With r2SCAN+D3(BJ)-ATM, we obtain for HfNbTi2O8 in Cmm2 (remark: doubtful: it includes the strain energy of another functional's geometry) an enthalpy of formation of -3.30 eV per atom. Calculations on hexagonal ReSSe in No. 187 with r2SCAN+rVV10 (remark: doubtful: it includes the strain energy of another functional's geometry) yield an enthalpy of formation of -0.23 eV per atom. Calculations on monoclinic PtCo₂Fe in No. 8 with r²SCAN (remark: doubtful: it includes the strain energy of another functional's geometry) yield an enthalpy of formation of -0.10 eV per atom. Calculations on tetragonal SnZrCa₂O₆ in No. 87 with r²SCAN yield an enthalpy of formation of -3.03 eV per atom. As measured, TiPbO3 (macedonite, P4mm) has a formation enthalpy of -1198.7 kJ/mol (298.15 K). Calculations on cubic TiPbO₃ in No. 221 with GGA-PBEsol yield an enthalpy of formation of -2.40 eV per atom. Calculations on tetragonal NbBiBa₂O₆ in No. 123 with LAK (remark: doubtful: it includes the strain energy of another functional's geometry) yield an enthalpy of formation of -2.56 eV per atom. With GGA-PBEsol, we obtain for tetragonal FeLi₂Te₂ in No. 115 (in the ferromagnetic phase) (remark: doubtful: it includes the strain energy of another functional's geometry) an enthalpy of formation of -0.40 eV per atom. Calculations on rhombohedral AlRuBi₂O₆ in No. 148 with MACE-MPA-0 (machine-learned potential) yield an enthalpy of formation of -1.61 eV per atom.